Task: estimate the PBEsol result for Pb₂SeTe (R3̄m).
Answer: lowest optical-branch frequency at the BZ center (negative for an imaginary mode) 47.31 cm^-1

Q: What does PBE give for hcp Sc (at p = 1.5 GPa)?
A: The lowest optical-branch frequency at the BZ center (negative for an imaginary mode) is 134.4 cm^-1.